Crystal; Space group; Method; Result
Ti2FeIr2PdAl2; P-4m2; DFT-r2SCAN; "density of states within about 0.2 eV of the Fermi level 0.423 states/eV per atom; spin polarisation near the Fermi level 29.95 %; largest spin moment on one atom 1.619 μB"
Cu3Au-type Ir3Nb; -; AM05; "density of states within about 0.2 eV of the Fermi level 0.406 states/eV per atom; mean Fermi velocity 5.938 10⁵ m/s"